Calculated properties

According to r2SCAN+rVV10, the reaction Si-H + NH3 → Si-NH2 + H2 of one molecule with one Si-H bond in Si36N22C28H54 model of a-SiCN:H at 39 at% H (at one 1.47 Å bond picked as typical, with the attacked Si bonded to 1 H and 3 N, and the leaving H to 1 Si, before the molecule comes) (remark: the glass is a bond-switching model) has a Bader charge on Si at the site of attack of 2.98 e and an atoms-in-molecules (AIM) net charge of the leaving hydrogen of -0.66 e. At the r2SCAN+rVV10 level, the reaction Si-H + HF → Si-F + H2 of one molecule with one Si-H bond in Si46N32C26H28 model of a-SiCN:H at 21 at% H (at one 1.49 Å bond picked as typical, with the attacked Si bonded to H at 1.49, N at 1.80, C at 1.88 and C at 1.96 Å, and the leaving H to 1 Si, at the transition state) (remark: the glass is a bond-switching model) shows a Bader charge on Si at the site of attack of 2.80 e, an atoms-in-molecules (AIM) net charge of the leaving hydrogen of -0.45 e, a Bader charge of the molecule-derived F of -0.78 e and a Bader charge on the transferred H atom of 0.39 e. At the r2SCAN+rVV10 level, the reaction Si-CH3 + HCl → Si-Cl + CH4 of one molecule with one Si-CH3 bond in methylated silica glass (SiCOH) with three Si atoms for every two methyl groups (simulation cell Si27C18O45H54) (prior to cleavage of a single 1.84 Å Si–C bond chosen for a low-lying transition state, molecule next to it, target Si bearing 3 O and 1 C, departing C bearing 3 H and 1 Si at 109°, 112° and 112° to that bond) (remark: the glass is a bond-switching model) shows a Bader charge on Si at the site of attack of 3.15 e, an atoms-in-molecules (AIM) net charge of the leaving carbon of -0.79 e, a Bader charge of the molecule-derived Cl of -0.44 e and a Bader charge on the transferred H atom of 0.41 e. At the r2SCAN+rVV10 level, the reaction Si-Si + H2O → Si-OH + H-Si of one molecule with one Si-Si bond in hydrogenated amorphous silicon carbide (SiC:H) with 42% H (modelled as Si40C44H60) (at one 2.31 Å bond picked as typical, with the attacked Si bonded to 1 H, 2 C and 1 Si, and the leaving Si to 2 C and 2 Si at angles of 103°, 113° and 114° to the bond, at the transition state) (remark: the glass is a bond-switching model; other bonds change too) shows a Bader charge on Si at the site of attack of 2.70 e, an atoms-in-molecules (AIM) net charge of the leaving silicon of 1.63 e, a Bader charge of the molecule-derived O of -1.25 e and a Bader charge on the transferred H atom of -0.38 e. According to r2SCAN+rVV10, the reaction Si-O + HCl → Si-Cl + H-O of one molecule with one Si-O bond in amorphous silicon oxycarbide with 9% C and no H (modelled as Si42C10O64) (at one 1.63 Å bond picked as typical, with the attacked Si bonded to 4 O, and the leaving O to 2 Si at an angle of 134° to the bond, in the product) (remark: the glass is a bond-switching model; the attacked bond doesn't fully break) has a Bader charge on Si at the site of attack of 3.19 e, an atoms-in-molecules (AIM) net charge of the leaving oxygen of -1.52 e, a Bader charge of the molecule-derived Cl of -0.75 e and a Bader charge on the transferred H atom of 0.68 e. According to r2SCAN+rVV10, the reaction Si-Si + HF → Si-F + H-Si of one molecule with one Si-Si bond in SiN:H (Si-rich, amorphous, H content 13 at.%, model Si52N56H16) (at one 2.56 Å bond picked for a low transition state, with the attacked Si bonded to 1 H, 2 N and 1 Si, and the leaving Si to 1 N and 3 Si at angles of 89°, 118° and 126° to the bond, with the molecule beside it, before it reacts) (remark: the glass is a bond-switching model) has a Bader charge on Si at the site of attack of 2.16 e, an atoms-in-molecules (AIM) net charge of the leaving silicon of 0.88 e, a Bader charge of the molecule-derived F of -0.82 e and a Bader charge on the transferred H atom of 0.72 e. At the r2SCAN+rVV10 level, the reaction Si-O + H2 → Si-H + H-O of one molecule with one Si-O bond in SiO2 (amorphous) (transition structure for scission of a representative 1.62 Å bond in a 139° Si–O–Si bridge, target Si bound to 4 O, departing O to 2 Si) (remark: a learned potential made the glass; the highest of 2 saddles) shows a Bader charge on Si at the site of attack of 3.20 e, an atoms-in-molecules (AIM) net charge of the leaving oxygen of -1.56 e, a Bader charge on the attacking H atom of the molecule of -0.63 e and a Bader charge on the transferred H atom of 0.61 e. According to r2SCAN+rVV10, the reaction Si-CH3 + HF → Si-F + CH4 of one molecule with one Si-CH3 bond in OSG network (SiCOH) of composition Si22C22O33H66 with as many CH3 groups as silicon atoms (unreacted host alone, ahead of attack on Si (linked to 3 O, 1 C) with C leaving (linked to 3 H, 1 Si, at 110°/111°/113° to the bond), for one representative linkage of 1.84 Å) (remark: the glass is a bond-switching model) has a Bader charge on Si at the site of attack of 3.15 e and an atoms-in-molecules (AIM) net charge of the leaving carbon of -0.75 e. At the r2SCAN+rVV10 level, the reaction Si-O + H2 → Si-H + H-O of one molecule with one Si-O bond in fluorinated silica glass (SiOF) at 7 at.% F (simulated as Si36F8O68) (product structure from scission of a representative 1.62 Å bond in a 150° Si–O–Si bridge, target Si originally bound to 4 O, departing O to 2 Si) (remark: the glass is a bond-switching model) shows a Bader charge on Si at the site of attack of 3.14 e, an atoms-in-molecules (AIM) net charge of the leaving oxygen of -1.46 e, a Bader charge on the attacking H atom of the molecule of -0.66 e and a Bader charge on the transferred H atom of 0.66 e. According to r2SCAN+rVV10, the reaction Si-N + H2 → Si-H + H-N of one molecule with one Si-N bond in Si40O40N18C10H14 model of amorphous SiOCN with 11 at.% hydrogen (at one 1.73 Å bond picked for a low transition state, with the attacked Si bonded to 2 O, 1 N and 1 C, and the leaving N to 3 Si at angles of 107° and 135° to the bond, in the product) (remark: the glass is a bond-switching model; the attacked bond doesn't fully break) has a Bader charge on Si at the site of attack of 2.99 e, an atoms-in-molecules (AIM) net charge of the leaving nitrogen of -1.99 e, a Bader charge on the attacking H atom of the molecule of -0.67 e and a Bader charge on the transferred H atom of 0.44 e. At the r2SCAN+rVV10 level, the reaction Si-N + H2 → Si-H + H-N of one molecule with one Si-N bond in amorphous hydrogenated silicon nitride (SiN:H) with 20 atomic percent hydrogen (simulation cell Si44N62H26) (at one 1.88 Å bond picked for a low transition state, with the attacked Si bonded to 4 N, and the leaving N to 3 Si at angles of 119° and 129° to the bond, before the molecule comes) (remark: the glass is a bond-switching model) shows a Bader charge on Si at the site of attack of 3.06 e and an atoms-in-molecules (AIM) net charge of the leaving nitrogen of -2.29 e. According to r2SCAN+rVV10, the reaction Si-OH + NH3 → Si-NH2 + H2O of one molecule with one Si-OH bond in amorphous SiO2 with one OH group to six Si (modelled as Si36O75H6) (at one 1.61 Å bond picked for a low transition state, with the attacked Si bonded to 4 O, and the leaving O to 1 H and 1 Si at an angle of 131° to the bond, before the molecule comes) (remark: the glass is a bond-switching model) has a Bader charge on Si at the site of attack of 3.25 e and an atoms-in-molecules (AIM) net charge of the leaving oxygen of -1.50 e. At the r2SCAN+rVV10 level, the reaction Si-N + H2 → Si-H + H-N of one molecule with one Si-N bond in Si3N4 (amorphous) (FS of the reaction at a single 1.79 Å bond chosen for low ETS, 4 N around the attacked Si and 3 Si around the leaving N, its other bonds at 108° and 123° to this one) (remark: a learned potential made the glass) shows a Bader charge on Si at the site of attack of 2.93 e, an atoms-in-molecules (AIM) net charge of the leaving nitrogen of -1.96 e, a Bader charge on the attacking H atom of the molecule of -0.67 e and a Bader charge on the transferred H atom of 0.44 e. At the r2SCAN+rVV10 level, the reaction Si-O + H2O → Si-OH + H-O of one molecule with one Si-O bond in Zn2SiO4 (amorphous) (at one 1.6 Å bond picked for a low transition state, with the attacked Si bonded to 4 O, and the leaving O to 1 Si and 1 Zn at an angle of 109° to the bond, before the molecule comes) (remark: a learned potential made the glass) shows a Bader charge on Si at the site of attack of 3.22 e and an atoms-in-molecules (AIM) net charge of the leaving oxygen of -1.50 e.